{"compound": "Hf4SeSTe6", "space_group": "#156", "method": "r²SCAN", "theoretical band gap [eV]": 0.0}
{"compound": "FeRh5Pt4", "space_group": "#123", "system": "(110)-oriented surface, 7.7 Å slab", "method": "GGA-PBEsol", "remark": "not the ground state", "mean distance to the nearest neighbour [Å]": 2.621, "distance between the film's outermost nuclei [Å]": 5.665, "shortest distance between two atoms [Å]": 2.487}
{"compound": "Y3Pd2", "space_group": "#148", "method": "r2SCAN+D3(BJ)-ATM", "density of states within about 0.4 eV of the Fermi level [states/eV per atom]": 0.943}
{"compound": "Zn2PN3", "space_group": "#36", "system": "platinum replacing zinc (Pt_{Zn}), 1-in-12 replacement", "method": "HSE06", "substitution energy [eV]": 4.1}
{"compound": "Ni", "space_group": "R-3m", "system": "(0001) surface, 12.0 Å film", "method": "GGA-PBEsol", "mean distance to the nearest neighbour [Å]": 2.433, "distance between the film's outermost nuclei [Å]": 9.962, "shortest distance between two atoms [Å]": 2.426}
{"compound": "Zn4Si3GeO12", "space_group": "#146", "method": "HSE06", "theoretical band gap [eV]": 5.2}
{"compound": "Ca2Au3Zn6", "space_group": "P31m", "system": "neutral Au vacancy, 33-atom cell, from the pure elements", "method": "HSE06", "remark": "doubtful: it includes the strain energy of another functional's geometry", "defect formation energy [eV]": 1.3}
{"compound": "Ti3Al", "space_group": "Pmmn", "method": "HSE06", "theoretical band gap [eV]": 0.0, "measured": "Ti3Al (P63/mmc): band gap 0 eV (metallic, no gap)"}
{"compound": "NbVMoSi", "space_group": "#40", "method": "r²SCAN", "bulk modulus [GPa]": 219}
{"compound": "Ti4MoIr3", "space_group": "#139", "system": "(100)-oriented surface, 10.9 Å slab", "method": "r2SCAN+SOC", "density of states within about 0.2 eV of the Fermi level [states/eV per atom]": 0.567}
{"compound": "HfGeO4", "space_group": "I41/a", "system": "Cu substituting for Hf, 1 in 8", "method": "r²SCAN", "substitution energy [eV]": 13.3}
{"compound": "Hf2AlB6", "space_group": "#191", "system": "(10-10)-oriented surface, 18.5 Å slab", "method": "r²SCAN", "mean distance to the nearest neighbour [Å]": 1.981, "distance between the film's outermost nuclei [Å]": 17.08, "shortest distance between two atoms [Å]": 1.670}
{"compound": "Zr2Ti2VN5", "space_group": "#166", "system": "neutral titanium-site vacancy (v_{Ti}), 40 atoms/cell", "method": "SG4", "density of states within about 0.4 eV of the Fermi level [states/eV per atom]": 0.406}
{"compound": "Y8InSe4", "space_group": "#87", "system": "(101)-oriented surface, 11.3 Å slab", "method": "HISS", "density of states within about 0.2 eV of the Fermi level [states/eV per atom]": 0.519}
{"compound": "MoPd3", "space_group": "R-3m", "system": "(11-20) surface, 4.1 Å film", "method": "vdW-DF-cx", "work function [eV]": 4.5}
{"compound": "MgPtPd2", "space_group": "#123", "system": "copper replacing palladium (Cu_{Pd}), 1-in-16 replacement", "method": "GGA-PBEsol", "substitution energy [eV]": 0.2}
{"compound": "ScI3", "system": "atomically thin sheet", "method": "N12-SX", "electron affinity [eV]": 3.5}
{"compound": "YAgOSe", "space_group": "#166", "system": "(11-20)-oriented surface, 5.9 Å slab", "method": "HSE06", "remark": "doubtful: the cells may differ in a second way, such as a distortion that only some of them made, so their differences needn't come from the stated change", "surface energy [J/m2]": 0.6}
{"compound": "YScB4", "space_group": "#191", "system": "neutral yttrium-site vacancy (V_{Y}), 24 atoms/cell", "method": "GGA-PBEsol", "density of states within about 0.4 eV of the Fermi level [states/eV per atom]": 0.289}
{"compound": "Ti3NbS8", "space_group": "#164", "method": "r2SCAN+D3(BJ)", "volume [Å³/atom]": 19}
{"compound": "KBiSeTe", "space_group": "#160", "system": "(11-20)-oriented surface, 8.7 Å slab", "method": "r2SCAN+D4", "ionization energy [eV]": 4.6}
{"compound": "Sr2RhCoSi2", "space_group": "P-4m2", "system": "neutral Co vacancy, 24-atom cell", "method": "r2SCAN+rVV10", "density of states within about 0.4 eV of the Fermi level [states/eV per atom]": 0.588}
{"compound": "CsHSe", "space_group": "#160", "method": "PET-OMat-S (machine-learned potential)", "shear modulus (Hill average) [GPa]": 2.88, "Young's modulus (Hill average) [GPa]": 7.75, "elastic constant C11 [GPa]": 15.64, "elastic constant C12 [GPa]": 8.62, "elastic constant C13 [GPa]": 5.59, "elastic constant C33 [GPa]": 8.69}
{"compound": "Pb4CdTe5", "space_group": "#12", "system": "(100)-oriented surface, 15.4 Å slab", "method": "HISS", "remark": "doubtful: it includes the strain energy of another functional's geometry", "surface energy [J/m2]": 0.3}